Compound; System; Method; Remark; Formation energy of the Rh vacancy [eV]; Formation energy of the Rh self-interstitial [eV]
Rh self-diffusion along the Σ7 (321)[-111] symmetric tilt grain boundary in fcc Rh; -; RPBE; the same calculation in r2SCAN missed its lab check; 0.96; 1.58
Rh self-diffusion along the coincidence interface of Rh(111) with N-terminated WC-type TaN(0001); periodic interface cell with 16:13 surface cells, 13.9° between the lattices, TaN strain 1.5% × 1.5%; r²SCAN; "this method missed its lab check; an idealized interface"; 0.27; 4.66